[DFT-r2SCAN] LaIrPdSb2 (P4/nmm): real permittivity ε′ at 633 nm = 2.9, optical dielectric constant (imaginary part, 633 nm) = 11
[r²SCAN+rVV10] Ag1 Cl4 Cs1 Cu2 (I222): principal EFG component V_zz at the Cs site = 5.27 ×10²¹ V/m², Cs quadrupolar asymmetry parameter η_Q = 0.06, magnitude of the Cs quadrupole coupling constant = 0.437 MHz, highest Cs NQR frequency = 0.094 MHz, principal EFG component V_zz at the Ag site = -1.87 ×10²¹ V/m², Ag quadrupolar asymmetry parameter η_Q = 0.98
[r²SCAN+U+rVV10] Cl6 Cs1 Mn1 Pb1 (P1): opposite-spin valence band edge below the VBM = 0.50 eV, conduction band edge splitting ΔE_c between spin channels = 2.42 eV
[r²SCAN+rVV10] Hf1 Se4 Te1 (P2/m): ∂E_g/∂p = -81.8 meV/GPa, calculated volumetric deformation potential of the energy gap = 2.12 eV, calculated hydrostatic deformation potential of the lowest direct gap (dE/d ln V) = 2.12 eV, bulk modulus (K) = 25.9 GPa
[DFT-r2SCAN] Cu5Zn2Al2 (C2/m): elastic shear modulus = 41.4 GPa, modulus of elasticity = 113 GPa, ν = 0.36, crystallographic density D_x = 7.42 g/cc, bulk modulus (K) = 137 GPa, universal anisotropy factor A_U = 29
[r²SCAN shifted to the HSE06 gap] RbK3H4 (I4/mmm): energy at which direct absorption first reaches 1 per micrometre = 4.19 eV, calculated optical absorption onset relative to E_g = 0.05 eV, energy at which direct absorption first reaches 10 per micrometre = 4.45 eV, α_dir(589 nm) = 0.00 per μm, η_max of an ideal 0.5 μm thick solar cell (direct transitions only) = 0.0 %
[DFT-r2SCAN] AcIn(PO4)2 (P-3): m_n* parallel to the (001) plane = 0.53 m0, electron mass parallel to the c-axis = 0.50 m0
[DFT-r2SCAN] Al15 Mg2 Sr2 (R-3m): magnitude of the Mg quadrupole coupling constant = 0.779 MHz, highest Mg NQR frequency = 0.234 MHz